Simulation summary

DFT-r2SCAN run on hexagonal Ba3Ca4H12BrCl (P-6, No. 174) finished: crystallographic density D_x = 3.42 g/cm^3, energy relative to the most stable decomposition products = 79 meV atom⁻¹, atomization energy per atom = 3.05 eV/atom
DFT-HSE06 run on Zn2TiGeN4 (I-4) finished: computed E_g^dir = 4.23 eV
DFT-r2SCAN run on tetragonal La5Pb3O (I4/mcm, No. 140) finished: crystallographic density D_x = 7.77 g/cm^3, energy relative to the most stable decomposition products = -12 meV atom⁻¹, atomization energy per atom = 4.80 eV/atom, total DOS at the Fermi energy = 0.41 per eV per atom
r2SCAN+rVV10 run on monoclinic RbY5Te14 (C2/c, No. 15) finished: magnetic moment = 0.00 μ_B/atom
r2SCAN+rVV10 run on CuMg3AlTe5 (P3m1), no spin finished: computed E_g^dir = 0.79 eV
the study of adsorption in BEEF-vdW (on RPBE's structures) run on tetragonal BaRuIrAs2 (I-4m2, No. 119), (001) face, slab: large finished: Bayesian error estimate for the CO adsorption energy (BEEF-vdW) = 0.18 eV
DFT-r2SCAN run on tetragonal CaSmNi2Ga2 (P4mm, No. 99) finished: formation energy from the elements = -0.50 eV/atom
r2SCAN+rVV10 run on RbKLi2O2 (P4/nmm) finished: formation energy from the elements = -1.57 eV/atom
r2SCAN+rVV10 run on orthorhombic TiS2 (titanium disulphide) (Pnma, No. 62) finished: magnetic moment = 0.00 μ_B/atom
DFT-r2SCAN run on Y7CuIr16O48 (P31m) finished: volume per atom = 12.3 Å³ per atom
r2SCAN+U+rVV10 run on monoclinic PdV2O6 (C2/c, No. 15) finished: volume per atom = 13.6 Å³ per atom
DFT-r2SCAN run on Ba3Ta2O8 (R-3m), (10-11) surface finished: surface energy σ = 0.63 J/m2